Relaxed structures from a DFT study of V on Au's site at the 1/2⟨110⟩ 60° dislocation in Au (Fm-3m)

They can include metastable forms and reference structures, such as a clean host or a free molecule. Learned potentials proposed many of the starting structures, and made any amorphous part.

The defect in the dipole's cell (Au629V, net moment 2.6 μB), relaxed in PBEsol with the first 429 atoms held:
630
Lattice="43.9403 0 -0.7218 1.2405 28.2963 0.7132 0 0 8.6613" pbc="T T T"
Au 36.045 0.956 -0.277
Au 27.482 3.318 -0.309
Au 32.586 3.256 -0.284
Au 22.343 3.484 -0.265
Au 42.462 10.467 -0.264
Au 44.093 12.923 -0.321
Au 37.706 3.279 -0.156
Au 29.203 5.614 -0.243
Au 34.266 5.583 -0.192
Au 24.117 5.735 -0.234
Au 30.933 7.942 -0.177
Au 25.957 8.037 -0.189
Au 40.888 8.031 -0.162
Au 37.557 10.347 -0.157
Au 39.202 12.779 -0.186
Au 40.848 15.215 -0.201
Au 42.473 17.647 -0.219
Au 41.219 1.049 -0.068
Au 39.33 5.637 -0.109
Au 35.922 7.942 -0.146
Au 42.842 3.41 -0.025
Au 39.181 20.022 -0.03
Au 3.418 10.666 0.269
Au 39.146 24.696 0.317
Au 1.867 8.208 0.388
Au 1.799 15.387 0.369
Au 40.818 26.998 0.543
Au 42.774 22.468 0.58
Au 0.494 5.775 0.713
Au 44.384 24.811 0.692
Au 2.457 1.239 0.805
Au 4.097 3.591 0.917
Au 33.466 0.942 1.093
Au 7.662 1.351 1.085
Au 30.035 3.273 1.136
Au 18.012 1.334 1.193
Au 12.848 1.4 1.218
Au 35.143 3.259 1.212
Au 24.919 3.391 1.15
Au 19.751 3.582 1.217
Au 31.735 5.588 1.218
Au 26.666 5.664 1.198
Au 21.545 5.822 1.233
Au 5.761 5.899 1.224
Au 43.357 8.107 1.224
Au 40.011 10.398 1.245
Au 41.647 12.837 1.196
Au 43.294 15.285 1.17
Au 38.634 0.983 1.28
Au 9.334 3.659 1.262
Au 14.542 3.7 1.284
Au 36.798 5.597 1.295
Au 16.305 5.97 1.303
Au 33.429 7.931 1.283
Au 28.44 7.978 1.257
Au 38.409 7.977 1.301
Au 23.492 8.119 1.263
Au 18.646 8.322 1.307
Au 35.1 10.313 1.308
Au 36.76 12.731 1.304
Au 38.409 15.168 1.304
Au 40.026 17.601 1.315
Au 41.597 20.023 1.274
Au 43.805 1.14 1.448
Au 40.27 3.332 1.357
Au 41.872 5.698 1.374
Au 11.007 5.981 1.366
Au 9.122 8.33 1.445
Au 13.89 8.419 1.369
Au 20.42 10.669 1.357
Au 15.572 10.831 1.417
Au 10.721 10.801 1.496
Au 12.356 13.234 1.533
Au 17.24 13.196 1.471
Au 4.005 22.616 1.545
Au 2.067 27.171 1.468
Au 5.866 10.718 1.619
Au 7.485 13.149 1.627
Au 9.132 15.587 1.625
Au 14.023 15.634 1.564
Au 10.79 18.008 1.618
Au 15.715 18.008 1.606
Au 7.477 20.34 1.625
Au 12.456 20.394 1.639
Au 9.081 22.722 1.625
Au 5.604 24.982 1.56
Au 7.237 27.334 1.633
Au 4.296 8.295 1.67
Au 4.246 15.476 1.737
Au 5.88 17.917 1.686
Au 2.531 20.204 1.712
Au 40.108 22.419 1.679
Au 14.144 22.739 1.703
Au 10.732 25.063 1.705
Au 0.971 10.565 1.813
Au 2.598 13.026 1.765
Au 0.98 17.745 1.847
Au 15.841 25.058 1.786
Au 38.207 26.967 1.826
Au 12.407 27.382 1.825
Au 17.54 27.356 1.858
Au 41.772 24.726 1.986
Au 43.414 27.073 2.108
Au 1.488 3.501 2.22
Au 3.093 5.848 2.314
Au 5.052 1.319 2.366
Au 36.045 0.956 2.61
Au 10.262 1.38 2.627
Au 27.482 3.318 2.578
Au 32.586 3.256 2.603
Au 22.343 3.484 2.622
Au 6.723 3.623 2.591
Au 29.203 5.614 2.644
Au 42.462 10.467 2.623
Au 44.093 12.923 2.566
Au 44.024 20.101 2.555
Au 15.429 1.388 2.66
Au 37.706 3.279 2.731
Au 11.938 3.695 2.737
Au 17.148 3.66 2.698
Au 34.266 5.583 2.695
Au 24.117 5.735 2.653
Au 18.942 5.908 2.709
Au 30.933 7.942 2.711
Au 35.922 7.942 2.741
Au 25.957 8.037 2.698
Au 40.888 8.031 2.725
Au 21.054 8.219 2.725
Au 37.557 10.347 2.73
Au 39.202 12.779 2.701
Au 40.848 15.215 2.687
Au 42.473 17.647 2.668
Au 41.219 1.049 2.819
Au 39.33 5.637 2.779
Au 8.383 5.939 2.796
Au 13.651 5.997 2.784
Au 11.514 8.386 2.846
Au 16.263 8.397 2.781
Au 17.998 10.77 2.828
Au 42.842 3.41 2.863
Au 13.146 10.839 2.897
Au 14.798 13.238 2.943
Au 39.181 20.022 2.857
Au 1.439 22.538 2.922
Au 3.031 24.902 2.941
Au 6.713 8.3 2.967
Au 8.297 10.752 2.992
Au 9.92 13.196 3.019
Au 11.576 15.624 3.033
Au 16.472 15.608 2.99
Au 6.548 22.679 3.028
Au 4.653 27.264 2.984
Au 5.044 13.1 3.134
Au 6.69 15.538 3.118
Au 8.333 17.971 3.086
Au 13.252 18.023 3.052
Au 4.998 20.283 3.091
Au 9.963 20.378 3.069
Au 14.952 20.387 3.098
Au 11.613 22.74 3.112
Au 8.168 25.039 3.072
Au 3.418 10.666 3.156
Au 3.428 17.845 3.199
Au 39.146 24.696 3.204
Au 13.289 25.069 3.204
Au 9.827 27.364 3.191
Au 1.867 8.208 3.275
Au 1.799 15.387 3.256
Au 14.975 27.384 3.3
Au 40.818 26.998 3.43
Au 42.774 22.468 3.467
Au 0.494 5.775 3.6
Au 44.384 24.811 3.579
Au 2.457 1.239 3.692
Au 4.097 3.591 3.804
Au 33.466 0.942 3.98
Au 7.662 1.351 3.972
Au 30.035 3.273 4.023
Au 24.919 3.391 4.037
Au 18.012 1.334 4.08
Au 12.848 1.4 4.105
Au 35.143 3.259 4.099
Au 19.751 3.582 4.104
Au 9.334 3.659 4.149
Au 31.735 5.588 4.105
Au 26.666 5.664 4.085
Au 21.545 5.822 4.12
Au 5.761 5.899 4.111
Au 28.44 7.978 4.144
Au 43.357 8.107 4.111
Au 40.011 10.398 4.132
Au 41.647 12.837 4.083
Au 43.294 15.285 4.057
Au 38.634 0.983 4.167
Au 40.27 3.332 4.244
Au 14.542 3.7 4.171
Au 36.798 5.597 4.182
Au 16.305 5.97 4.191
Au 33.429 7.931 4.17
Au 38.409 7.977 4.188
Au 23.492 8.119 4.15
Au 18.646 8.322 4.194
Au 35.1 10.313 4.195
Au 20.42 10.669 4.245
Au 36.76 12.731 4.191
Au 38.409 15.168 4.191
Au 40.026 17.601 4.202
Au 41.597 20.023 4.161
Au 43.805 1.14 4.335
Au 41.872 5.698 4.261
Au 11.007 5.981 4.253
Au 9.122 8.33 4.332
Au 13.89 8.419 4.257
Au 15.572 10.831 4.304
Au 10.721 10.801 4.383
Au 12.356 13.234 4.42
Au 17.24 13.196 4.358
Au 4.005 22.616 4.433
Au 5.604 24.982 4.447
Au 2.067 27.171 4.355
Au 5.866 10.718 4.506
Au 7.485 13.149 4.514
Au 9.132 15.587 4.512
Au 14.023 15.634 4.451
Au 10.79 18.008 4.505
Au 15.715 18.008 4.493
Au 7.477 20.34 4.512
Au 12.456 20.394 4.526
Au 9.081 22.722 4.512
Au 7.237 27.334 4.52
Au 4.296 8.295 4.557
Au 4.246 15.476 4.624
Au 5.88 17.917 4.573
Au 2.531 20.204 4.599
Au 40.108 22.419 4.566
Au 14.144 22.739 4.59
Au 10.732 25.063 4.592
Au 0.971 10.565 4.7
Au 2.598 13.026 4.652
Au 0.98 17.745 4.734
Au 15.841 25.058 4.673
Au 38.207 26.968 4.713
Au 12.407 27.382 4.712
Au 17.54 27.356 4.746
Au 41.772 24.726 4.873
Au 43.414 27.073 4.996
Au 1.488 3.501 5.107
Au 3.093 5.848 5.201
Au 5.052 1.319 5.253
Au 44.024 20.101 5.442
Au 36.045 0.956 5.497
Au 10.262 1.38 5.514
Au 15.429 1.388 5.547
Au 27.482 3.318 5.465
Au 32.586 3.256 5.49
Au 22.343 3.484 5.51
Au 6.723 3.623 5.478
Au 29.203 5.614 5.531
Au 24.117 5.735 5.54
Au 42.462 10.467 5.51
Au 44.093 12.923 5.453
Au 37.706 3.279 5.618
Au 11.938 3.695 5.624
Au 17.148 3.66 5.586
Au 34.266 5.583 5.582
Au 18.942 5.908 5.596
Au 30.933 7.942 5.598
Au 35.922 7.942 5.628
Au 25.957 8.037 5.586
Au 40.888 8.031 5.612
Au 21.054 8.219 5.612
Au 37.557 10.347 5.617
Au 39.202 12.779 5.588
Au 40.848 15.215 5.574
Au 42.473 17.647 5.555
Au 41.219 1.049 5.706
Au 39.33 5.637 5.666
Au 8.383 5.94 5.683
Au 13.651 5.997 5.671
Au 11.514 8.386 5.733
Au 16.263 8.397 5.668
Au 17.998 10.77 5.715
Au 39.181 20.022 5.744
Au 42.842 3.41 5.75
Au 13.145 10.839 5.784
Au 14.798 13.238 5.83
Au 1.439 22.538 5.809
Au 3.031 24.902 5.828
Au 6.713 8.3 5.855
Au 8.297 10.752 5.879
Au 9.92 13.196 5.906
Au 11.576 15.624 5.92
Au 16.472 15.608 5.877
Au 13.252 18.023 5.939
Au 6.548 22.679 5.916
Au 4.653 27.264 5.871
Au 3.418 10.666 6.043
Au 5.044 13.1 6.021
Au 6.69 15.538 6.005
Au 8.333 17.971 5.973
Au 4.998 20.283 5.978
Au 9.963 20.378 5.956
Au 14.952 20.387 5.985
Au 11.613 22.74 5.999
Au 8.168 25.039 5.959
Au 1.799 15.387 6.143
Au 3.428 17.845 6.086
Au 39.146 24.696 6.091
Au 13.289 25.069 6.091
Au 9.827 27.364 6.078
Au 1.867 8.208 6.162
Au 14.975 27.384 6.187
Au 40.818 26.998 6.317
Au 42.774 22.468 6.354
Au 0.494 5.775 6.487
Au 44.384 24.811 6.466
Au 2.457 1.239 6.579
Au 4.097 3.591 6.692
Au 33.466 0.942 6.867
Au 7.662 1.351 6.859
Au 30.035 3.273 6.91
Au 24.919 3.391 6.925
Au 43.294 15.285 6.944
Au 18.012 1.334 6.968
Au 12.848 1.4 6.992
Au 35.143 3.259 6.987
Au 19.751 3.582 6.991
Au 9.334 3.659 7.037
Au 31.735 5.588 6.992
Au 26.666 5.664 6.973
Au 21.545 5.822 7.007
Au 5.761 5.899 6.998
Au 28.44 7.978 7.031
Au 23.492 8.119 7.038
Au 43.357 8.107 6.999
Au 40.011 10.398 7.019
Au 41.647 12.837 6.971
Au 41.597 20.023 7.048
Au 38.634 0.983 7.053
Au 40.27 3.332 7.131
Au 14.542 3.7 7.058
Au 36.798 5.597 7.069
Au 41.872 5.698 7.149
Au 11.007 5.981 7.14
Au 16.305 5.97 7.078
Au 33.429 7.931 7.057
Au 38.409 7.977 7.075
Au 18.646 8.322 7.081
Au 13.89 8.419 7.144
Au 35.1 10.313 7.083
Au 20.42 10.669 7.131
Au 36.76 12.731 7.079
Au 38.409 15.168 7.079
Au 40.026 17.601 7.09
Au 43.805 1.14 7.223
Au 9.122 8.33 7.219
Au 15.572 10.831 7.191
Au 17.24 13.196 7.245
Au 2.067 27.171 7.242
Au 10.721 10.801 7.27
Au 12.356 13.234 7.307
Au 14.023 15.634 7.338
Au 4.005 22.616 7.32
Au 5.604 24.982 7.334
Au 4.296 8.295 7.444
Au 5.866 10.718 7.393
Au 7.485 13.149 7.402
Au 9.132 15.587 7.399
Au 10.79 18.008 7.392
Au 15.715 18.008 7.38
Au 7.477 20.34 7.399
Au 12.456 20.394 7.413
Au 9.081 22.722 7.399
Au 7.237 27.334 7.407
Au 2.598 13.026 7.539
Au 4.246 15.476 7.511
Au 5.88 17.917 7.461
Au 2.531 20.204 7.486
Au 40.108 22.419 7.454
Au 14.144 22.739 7.477
Au 10.732 25.063 7.479
Au 0.971 10.565 7.586
Au 0.98 17.745 7.621
Au 15.841 25.058 7.56
Au 38.207 26.967 7.601
Au 12.407 27.382 7.599
Au 17.54 27.356 7.633
Au 41.772 24.726 7.76
Au 43.414 27.073 7.883
Au 1.488 3.502 7.994
Au 5.052 1.319 8.14
Au 3.093 5.848 8.088
Au 44.024 20.101 8.33
Au 10.262 1.38 8.401
Au 15.429 1.388 8.434
Au 6.723 3.623 8.365
Au 11.938 3.695 8.511
Au 17.148 3.66 8.472
Au 18.942 5.908 8.483
Au 21.054 8.219 8.499
Au 8.383 5.939 8.569
Au 13.651 5.997 8.558
Au 11.514 8.386 8.62
Au 16.263 8.397 8.555
Au 17.998 10.77 8.602
Au 6.713 8.3 8.741
Au 13.146 10.839 8.671
Au 14.798 13.238 8.717
Au 1.439 22.538 8.695
Au 3.031 24.902 8.715
Au 8.297 10.752 8.766
Au 9.92 13.196 8.793
Au 11.576 15.624 8.807
Au 16.472 15.608 8.764
Au 13.252 18.023 8.826
Au 9.963 20.378 8.843
Au 6.548 22.679 8.802
Au 8.168 25.039 8.846
Au 4.653 27.264 8.757
Au 5.044 13.1 8.908
Au 6.69 15.538 8.892
Au 8.333 17.971 8.86
Au 4.998 20.283 8.865
Au 14.952 20.387 8.872
Au 11.613 22.74 8.886
Au 3.428 17.845 8.973
Au 13.289 25.069 8.977
Au 9.827 27.364 8.965
Au 14.975 27.384 9.074
Au 30.896 0.941 -0.38
Au 25.763 1.047 -0.359
Au 20.599 1.246 -0.287
Au 32.637 10.303 -0.127
Au 27.717 10.379 -0.124
Au 29.417 12.73 -0.063
Au 34.316 12.698 -0.104
Au 35.973 15.122 -0.089
Au 37.596 17.567 -0.06
Au 24.542 12.907 -0.036
Au 31.094 15.088 -0.01
Au 26.219 15.257 0.034
Au 32.753 17.485 0.035
Au 21.357 15.457 0.074
Au 27.901 17.611 0.087
Au 23.062 17.801 0.143
Au 29.615 19.93 0.125
Au 34.379 19.936 0.084
Au 32.195 22.328 0.143
Au 37.483 22.382 0.122
Au 24.888 20.143 0.171
Au 19.939 20.301 0.223
Au 26.91 22.374 0.185
Au 33.921 24.626 0.185
Au 28.7 24.662 0.232
Au 21.751 22.606 0.272
Au 23.526 24.864 0.303
Au 30.434 26.936 0.263
Au 35.604 26.94 0.29
Au 25.278 27.09 0.324
Au 20.11 27.293 0.396
Au 28.333 0.976 1.064
Au 23.184 1.145 1.115
Au 30.174 10.324 1.317
Au 25.274 10.458 1.323
Au 31.867 12.692 1.364
Au 26.975 12.805 1.392
Au 22.111 13.009 1.426
Au 33.536 15.088 1.397
Au 35.175 17.518 1.435
Au 28.651 15.147 1.458
Au 23.786 15.346 1.5
Au 18.918 15.546 1.533
Au 30.321 17.503 1.512
Au 36.776 19.99 1.483
Au 25.475 17.676 1.576
Au 20.624 17.891 1.599
Au 32.008 19.906 1.562
Au 27.265 20.006 1.581
Au 34.856 22.343 1.559
Au 29.568 22.359 1.629
Au 31.32 24.628 1.641
Au 22.411 20.226 1.658
Au 17.444 20.355 1.662
Au 24.323 22.519 1.689
Au 19.21 22.672 1.725
Au 26.119 24.749 1.706
Au 36.533 24.661 1.655
Au 33.018 26.925 1.703
Au 27.856 27.001 1.732
Au 20.951 24.952 1.774
Au 22.689 27.202 1.806
Au 30.897 0.943 2.508
Au 25.764 1.045 2.529
Au 20.599 1.248 2.6
Au 32.637 10.303 2.761
Au 27.717 10.377 2.761
Au 22.843 10.557 2.78
Au 29.419 12.723 2.825
Au 34.316 12.697 2.783
Au 35.974 15.122 2.798
Au 37.599 17.567 2.826
Au 24.54 12.896 2.853
Au 19.678 13.114 2.891
Au 31.091 15.094 2.874
Au 26.219 15.231 2.925
Au 32.747 17.487 2.919
Au 21.356 15.454 2.962
Au 27.899 17.575 2.99
Au 23.053 17.798 3.033
Au 18.176 17.962 3.049
Au 29.632 19.935 3.035
Au 34.394 19.934 2.97
Au 32.218 22.33 3.032
Au 37.487 22.381 3.009
Au 24.862 20.128 3.079
Au 19.925 20.301 3.109
Au 26.932 22.415 3.094
Au 33.929 24.63 3.072
Au 28.713 24.67 3.115
Au 21.756 22.605 3.155
Au 16.674 22.717 3.165
Au 23.53 24.862 3.186
Au 18.392 25.019 3.232
Au 30.437 26.941 3.152
Au 35.607 26.941 3.177
Au 25.271 27.103 3.21
Au 20.109 27.294 3.283
Au 28.333 0.976 3.953
Au 23.185 1.143 4.007
Au 30.174 10.322 4.207
Au 25.274 10.456 4.212
Au 31.867 12.695 4.25
Au 26.975 12.799 4.282
Au 22.111 13.009 4.315
Au 28.651 15.148 4.347
Au 33.536 15.089 4.283
Au 35.175 17.519 4.319
Au 23.787 15.347 4.39
Au 18.919 15.546 4.421
Au 30.321 17.504 4.403
Au 32.008 19.906 4.444
Au 36.776 19.99 4.377
Au 34.857 22.344 4.446
Au 25.476 17.677 4.451
Au 20.625 17.892 4.489
Au 27.259 20.017 4.533
Au 22.411 20.228 4.541
Au 29.571 22.361 4.508
Au 31.322 24.629 4.531
Au 36.533 24.662 4.543
Au 17.445 20.356 4.554
Au 24.319 22.522 4.569
Au 19.209 22.672 4.609
Au 26.118 24.75 4.589
Au 33.019 26.924 4.591
Au 27.856 27 4.62
Au 20.952 24.953 4.659
Au 22.688 27.204 4.692
Au 30.896 0.94 5.396
Au 25.763 1.047 5.416
Au 20.599 1.247 5.487
Au 32.637 10.304 5.647
Au 27.718 10.376 5.65
Au 22.844 10.559 5.668
Au 29.417 12.73 5.711
Au 34.316 12.698 5.67
Au 24.541 12.903 5.741
Au 35.973 15.122 5.685
Au 37.597 17.567 5.713
Au 19.679 13.116 5.779
Au 31.093 15.09 5.76
Au 26.219 15.248 5.816
Au 32.754 17.486 5.803
Au 21.359 15.459 5.85
Au 27.899 17.607 5.891
Au 23.066 17.806 5.922
Au 18.175 17.963 5.936
Au 29.617 19.937 5.944
Au 34.38 19.936 5.856
Au 32.199 22.329 5.923
Au 37.483 22.381 5.897
Au 24.887 20.155 5.987
Au 19.939 20.301 5.996
Au 26.901 22.377 6.002
Au 21.75 22.606 6.04
Au 33.922 24.626 5.961
Au 28.698 24.66 5.999
Au 30.434 26.935 6.04
Au 16.675 22.718 6.052
Au 23.525 24.866 6.07
Au 18.393 25.019 6.119
Au 35.604 26.94 6.065
Au 25.277 27.09 6.097
Au 20.11 27.293 6.17
Au 28.332 0.976 6.839
Au 23.187 1.139 6.892
Au 30.173 10.326 7.092
Au 25.275 10.459 7.099
Au 31.867 12.692 7.138
Au 26.975 12.805 7.169
Au 22.111 13.013 7.201
Au 33.535 15.089 7.17
Au 28.65 15.151 7.233
Au 35.175 17.518 7.208
Au 23.793 15.366 7.276
Au 18.919 15.546 7.307
Au 30.338 17.485 7.284
Au 25.504 17.745 7.346
Au 32.005 19.905 7.334
Au 36.77 19.99 7.261
Au 34.852 22.342 7.334
Au 20.625 17.891 7.374
V 27.274 20.007 7.385
Au 22.416 20.227 7.431
Au 17.45 20.356 7.439
Au 29.479 22.34 7.4
Au 31.296 24.609 7.416
Au 36.53 24.661 7.429
Au 24.295 22.539 7.464
Au 19.209 22.672 7.498
Au 26.121 24.743 7.479
Au 20.952 24.951 7.547
Au 33.013 26.918 7.477
Au 27.856 26.999 7.507
Au 22.689 27.202 7.58
Au 22.844 10.56 8.554
Au 19.679 13.115 8.665
Au 18.174 17.963 8.822
Au 16.675 22.718 8.939
Au 18.392 25.019 9.006
